DFT results

- a-InGaZnO (In:Ga:Zn = 1:3:2), Zn atom (neighbours O at 1.97, 1.97, 2.01 and 2.10 Å; nearest metal Ga at 3.11 Å; 3.7 Å from the defect) at an O vacancy holding one H (charge 0; as H on metal; the missing O was bonded to 2 Ga and 1 Zn; nearest metals Zn at 1.4 Å, Ga at 1.9 Å, Ga at 2.3 Å, Zn at 3.1 Å and Zn at 3.7 Å): LAK on r2SCAN geometries (remark: not checked against measurements; a learned potential made the glass; the isotropic part lacks core polarization; this form is never the stable one in HSE06) isotropic ⁶⁷Zn hyperfine coupling constant 12.7 MHz, smallest-magnitude ⁶⁷Zn A-tensor principal component 11.7 MHz, intermediate-magnitude principal component of the zinc-67 hyperfine interaction 11.8 MHz, largest-magnitude principal component of the zinc-67 hyperfine interaction 14.7 MHz
- amorphous Si3N4 with 4.3 NH2 and 4.3 NH per nm², reaction Ru(tmm)(CO)3 → Ru(tmm)(CO)2* + CO (Ru(tmm)(CO)3 = tricarbonyl(trimethylenemethane)ruthenium) at a full inhibitor layer of trichloro(propyl)silane (bound by Si(nPr)Cl3 + H* → SiC3H7Cl2* + HCl; 2.6 per nm²), 1.16 nm² cell: HSE06-D3(BJ)//r2SCAN+rVV10 (remark: not checked against measurements; a higher saddle may lie on the way; from a constrained structure, not a true saddle; its edge-sharing tetrahedra may be unusually reactive; one patch of a glass that a learned potential made; the slab has a lower form) transition-state energy relative to the separated reactants 1.89 eV, activation barrier from the adsorbed state 2.53 eV, transition-state destabilization by the inhibitor (positive if raised), inhibited minus uninhibited surface at their respective best sites 1.05 eV
- wurtzite AlN with Mg on 8.33% of the cation sites and Ti on 8.33% of the cation sites, stress-free, one quasi-random Al40Mg4Ti4N48 cell, uniform polarization reversal through the layered hexagonal structure: r2SCAN+rVV10 average anion displacement during polarization switching, measured against the cations 1.145 Å, anion effective charge Z_eff averaged over its displacement -3.00 e
- clean Ir(111) surface, S atom (bonded to 2 H, and to Ir of the surface) of intact adsorbed H2S, surface coverage 0.98 nm⁻²: r2SCAN on r2SCAN+rVV10 geometries (remark: at best metastable, as a reacted form is lower) net Bader charge of the sulfur atom in the ground state 0.15 e, Bader charge on core-ionised S, counting the hole's positive charge -0.10 e, ΔN_Bader of the adsorbate (core-hole state minus ground state, overestimates charge transfer) 0.69
- aq. H2O2 oxidation of GeH3-SiH3 (Ge-Si bond, SiGe cluster model), 1 M etchant, +3 explicit H2O, multi-step oxidation: DLPNO-CCSD(T)/CBS//B3LYP-D4 plus ωB97M-V/SMD solvation (remark: this method missed its lab check; in ωB97M-V/SMD it lies below a neighboring minimum, so is no barrier from that side) first transition-state Gibbs energy referenced to infinitely separated reactants (silicon–oxygen bond formation and 2 hydrogen transfers, 25 °C) 115.8 kJ/mol
- monoclinic HfO2, silver interstitial (Ag_i), total spin moment of 1 μB in the 0 charge state and 0 μB in the -1 charge state: hybrid DFT (HSE06) (remark: one charge is never the lowest (negative U); one vibration describes it poorly; such barriers missed their lab check, and real ones can be far lower) classical barrier to electron trapping by the defect in charge state 0, from configuration-coordinate curves 0.00 eV, Eb (Marcus), electron capture, q = 0 0.00 eV
- freestanding ZrO2 membrane with (011) faces and 8 cation layers, derived from the polar oIII polymorph (Pca2_1), polar axis: c, positive face: 1 × (O → N) per cell, negative face: 1 × (O → F) per cell, cell area: 38 Å²: r2SCAN+rVV10 (remark: not checked against measurements) Δd_7,8/d_bulk (cation layers counted from the positive-polarization face) -9.8 %
- amorphous In-Ga-Zn oxide (In:Ga:Zn = 5:1:6), O atom (neighbours Zn at 1.93 Å (which has 4 O), In at 2.03 Å (6 O), In at 2.25 Å (6 O)), defect-free, quenched sample 4, 1 eV broadening, energy scale calibrated to ZnO's measured peak: r2SCAN with half a core hole (remark: not checked against measurements; a learned potential made the glass) O K-edge absorption cross section at the 1st of 2 peaks 1.02 Mb, O K-edge XAS peak cross-section (peak 2 of 2) 0.94 Mb
- gas-phase dissociative ionization e⁻ + AuMe(NH3) → AuMe + NH3⁺ + 2 e⁻: B2GP-PLYP-D3(BJ)//ωB97X-D3(BJ) (remark: not checked against measurements) 0 K thermochemical threshold energy 11.30 eV
- Si0.5Ge0.5(100) surface with OH on the Si atom and H on the Ge atom of every dimer, on alternating sides of the dimer row, etch step (*Ge)(*GeH)(*Si)Si(OH) + HF(g) → (*Ge)(*Si)SiF(OH) + *GeH2 (HF breaking the Si-Ge dimer bond), Si site with initial bond lengths Si–O 1.66 Å, Si–Si 2.36 Å, Si–Ge 2.40 and 2.46 Å, cleavage of the 2.46 Å bond, 1.22 nm² surface cell: rev-vdW-DF2//r2SCAN+rVV10 (remark: r2SCAN+rVV10 missed its lab check on barriers; one random arrangement of the alloy) activation energy from the adsorbed state 1.49 eV, transition-state energy relative to the separated reactants 0.86 eV, backward barrier 2.20 eV
- sinoite (Si2ON2), zinc substitutional on silicon (Zn_Si): DD-RSH-CAM (remark: the carriers may be the host's own; a charge may not be stable) maximum stable charge state 4 e
- additional Ru atom dissolved in a-SiC:H (42% H), charge state q = 0, lowest-energy site per supercell, averaged over supercells: r2SCAN+rVV10 on r2SCAN geometries (remark: not checked against measurements; the glass is a bond-switching model) solution energy with bulk ruthenium as the reference state 0.98 eV, E_sol vs. isolated Ru atom -5.69 eV
- adlayer of CH3O on the Si termination of MnP-type RhSi(011) in the b < a < c setting, simulation cell of 1.58 nm² in the surface plane: rev-vdW-DF2 (remark: the surface itself rearranges) work function at an adsorbate density of 10.1 nm⁻² 3.32 eV, average net Bader charge on each adsorbate at 10.1 nm^-2 -0.79 e
- HfO2/SiO2 on Si(001) (model 2), O atom (bonded to 2 Si at 1.64 to 1.65 Å with an angle of 149°; 1.7 Å from the defect's centre; at the Si/SiO2 interface at the channel's upper face) at a Si dangling bond (backed by two Si and one O) (charge 0; spin moment 1 μB; 0.6 Å into the Si from the Si/SiO2 interface at the channel's upper face) in a stack: HSE06 ΔSCF (remark: atoms' shifts narrowly missed their lab check; one small model of the interface; the mean of any spin-split line) change in the same atom's O 1s binding energy on introducing the defect -0.09 eV
- gaseous Cr(CO)6, name: hexacarbonylchromium: PBE0-D3(BJ)//ωB97X-D3(BJ) (remark: not checked against measurements) adiabatic electron affinity (AEA) 0.58 eV, anion VDE 1.84 eV
- rutile GeO2 (space group P42/mnm), F on O's site next to a vacancy of Ge, charge -2, spin 1/2, about Cs symmetry, nucleus: Ge with 6 O at 1.74 to 1.97 Å, 1.91 Å from the atom with the most spin: r2SCAN on HSE06 geometries (remark: the isotropic part lacks core polarization) a_iso(⁷³Ge) 10.6 MHz, anisotropic ⁷³Ge hyperfine coupling constant b (A∥ = a + 2b) 0.34 MHz
- diamond cubic Si, platinum at a substitutional site complexed with the carbon interstitial (Pt_Si–C_i), charge -1, spin 1/2, about Cs symmetry, nucleus: Si with 4 Si at 2.30 to 2.36 Å, 3.36 Å from the atom with the most spin, mean of 2 alike: r2SCAN on HSE06 geometries (remark: the isotropic part lacks core polarization) isotropic HFCC of ²⁹Si -26.6 MHz, silicon-29 dipolar hyperfine coupling constant (A∥ − A_iso)/2 -3.47 MHz
- polycrystalline L12 Al3Sc interconnect line with a 2 nm nonconducting liner, trench AR 2, 295 K, non-specular walls, grains one line-width long: r2SCAN + a Boltzmann-Landauer line model (remark: not checked against measurements; some of the line model's inputs missed their lab checks; the grain boundaries' resistance may depend on the cell) line resistance (10 nm trench width) 4710 Ω/μm, line resistance (15 nm trench width) 1010 Ω/μm, line resistance (20 nm trench width) 383 Ω/μm, line resistance (50 nm trench width) 26.7 Ω/μm
- aqueous [Ce(HO2)(H2O)7]³⁺, distorted capped square antiprismatic, singlet, ligand bound by 1 O and 1 OH, protonated at coordinated O; ligand, in any protonation state: peroxide: B3LYP-D4/C-PCM with no outer waters highest vibrational wavenumber in the harmonic approximation 3823 cm⁻¹
- the aqueous cleavage of the Ga-As bond of Ga(OH)2(H2O)-AsH2 (a cluster model of GaAs) by H2SO4, 3 further explicit waters, etchant at 1 mol/L, its parts already together, a path on which the metal first binds the new group: PBE0-D3(BJ)/SMD//B3LYP-D4 (remark: this method missed its lab check; includes the metal's uptake of water; the metal may hold too few waters) ΔG(separated reactants → reactant complex) at 25 °C -46.0 kJ/mol, TS1 Gibbs energy minus the sum of the isolated reactant Gibbs energies (H transfer, T = 25 °C) 11.8 kJ/mol, Gibbs energy of the first intermediate relative to the separated reactants (with the bond whole and no new group other than water on the metal, 25 °C) -7.3 kJ/mol, relative free energy of TS2 at 25 °C (Ga-O bond formation, separated reactants taken as zero) 3.5 kJ/mol, Gibbs free energy of the second intermediate (bond intact, new non-water ligand on the metal) relative to the separated reactants at 25 °C -23.8 kJ/mol, Gibbs energy ΔG of the Ga–As bond-breaking transition state TS3 at 25 °C referenced to infinitely separated reactants -12.6 kJ/mol
- reaction MoO2(acac)2* → MoO2(CH3C(O)CC(CH3)O)(acac)* + H* on Mo(110), acac: acetylacetonate: r2SCAN+rVV10//rev-vdW-DF2 (remark: this method puts whole depositions too far uphill; close to its periodic image, so may depend on the cell's size) surface reaction energy ΔE, each adsorbate in its own cell -1.36 eV
- the reaction cyclo[C(CH)CHCHCHCH]* → cyclo[CCHCHCHCH]* + CH* on Ni-terminated δ-Ni2Si(100) (axes b < a < c): RPBE//rev-vdW-DF2 (remark: not checked against measurements) surface reaction energy ΔE, each adsorbate in its own cell 1.00 eV
- initially bare Cu(111), then modified (added Br: 1.5 per nm²), recoil ejection of CuBr from the surface, kick along the outward normal to the group CuBr as a whole with ligands that it shared with its neighbours, which has 9 Cu-Cu and 2 Br-Cu bonds to the surface and whose Cu lies 2.02 Å below the highest atom, 0.66 nm² cell at 0 K, one trajectory after a recoil of 5.29 eV: r2SCAN molecular dynamics ΔE_pot at 217.18 fs 4.17 eV, ΔE_pot at 282.95 fs 4.47 eV
- CH3CH2CH2CH2* → CH3CH2CH2CH* + H* on C49 TiSi2(021) (Si-terminated, a < c < b setting): r2SCAN+rVV10//rev-vdW-DF2 (remark: the same calculation in rev-vdW-DF2 missed its lab check) reaction barrier measured from the adsorbed reactant 1.03 eV